First-principles data

| Crystal | Symmetry | observed | Theory | Result |
|---|---|---|---|---|
| CaSnS2 | I41/amd | - | vdW-DF-cx | calculated density 3.94 g cm⁻³ |
| NaOH | Cm | NaOH (Cmcm): density = 2.03 g/cm³, cohesive energy = 999.75 kJ/mol (298 K) | r²SCAN+rVV10 | calculated density 2.31 g cm⁻³; energy above the lowest-energy combination of other phases 41 meV atom⁻¹; cohesive energy Ec 3.54 eV/atom |
| KLiMn2As2 (potassium lithium manganese arsenide) | P4/nmm | - | r2SCAN meta-GGA | calculated density 3.95 g cm⁻³; energy above the lowest-energy combination of other phases -23 meV atom⁻¹; cohesive energy Ec 3.14 eV/atom |
| Ba2SiSe4 | P21/m | density = 4.9 g/cm³ (monoclinic, calculated from X-ray cell) | r2SCAN meta-GGA | calculated density 4.76 g cm⁻³; cohesive energy Ec 4.40 eV/atom |
| CaF2-type CoSi2 | - | density = 4.96 g/cm³ (X-ray), cohesive energy = 341.1 kcal/mol (latent heat of sublimation) | DFT (PBE) | calculated density 4.97 g cm⁻³; energy above the lowest-energy combination of other phases -65 meV atom⁻¹; cohesive energy Ec 5.18 eV/atom; DOS at the Fermi level 0.35 per eV per atom |
| NaRhGe (sodium rhodium germanide) | I-42m | - | r2SCAN meta-GGA | calculated density 5.87 g cm⁻³; cohesive energy Ec 3.90 eV/atom; DOS at the Fermi level 0.38 per eV per atom |
| RbLaV2O6 | P4/mmm | - | r²SCAN+U | calculated density 4.60 g cm⁻³ |
| K3TbAs2 (potassium terbium arsenide) | P-3m1 | - | r²SCAN+rVV10 | calculated density 2.73 g cm⁻³; DOS at the Fermi level 0.552 per eV per atom |
| LiFeCrOsO6 | R3 | - | r2SCAN meta-GGA | calculated density 6.55 g cm⁻³; cohesive energy Ec 5.24 eV/atom |
| Co2NbSi | Fm-3m | - | r2SCAN meta-GGA | calculated density 7.90 g cm⁻³; cohesive energy Ec 5.50 eV/atom; DOS at the Fermi level 0.296 per eV per atom |
| Th6AlGe2 (thorium aluminum germanide) | I4/mcm | - | r2SCAN meta-GGA | calculated density 10.24 g cm⁻³; energy above the lowest-energy combination of other phases 6 meV atom⁻¹; cohesive energy Ec 5.72 eV/atom; DOS at the Fermi level 0.79 per eV per atom |
| Mg2Ni3Ge (magnesium nickel germanide) | R-3m | - | r2SCAN meta-GGA | calculated density 6.12 g cm⁻³; energy above the lowest-energy combination of other phases -57 meV atom⁻¹; cohesive energy Ec 3.90 eV/atom; DOS at the Fermi level 0.38 per eV per atom |
| La3Te2I2 | R-3m | - | r²SCAN+rVV10 | calculated density 5.90 g cm⁻³; energy above the lowest-energy combination of other phases 16 meV atom⁻¹; cohesive energy Ec 4.67 eV/atom; DOS at the Fermi level 0.78 per eV per atom |
| Be2B6N7 | R-3m | - | r2SCAN meta-GGA | calculated density 3.24 g cm⁻³; energy above the lowest-energy combination of other phases 189 meV atom⁻¹; cohesive energy Ec 6.34 eV/atom; DOS at the Fermi level 0.06 per eV per atom |
| ScVC2 (scandium vanadium carbide) | P-6m2 | - | r2SCAN meta-GGA | calculated density 4.67 g cm⁻³; energy above the lowest-energy combination of other phases 18 meV atom⁻¹; cohesive energy Ec 6.61 eV/atom; DOS at the Fermi level 0.37 per eV per atom |
| LiAgH2 (lithium silver hydride) | P42/mcm | - | r²SCAN+rVV10 | calculated density 4.03 g cm⁻³; cohesive energy Ec 2.38 eV/atom |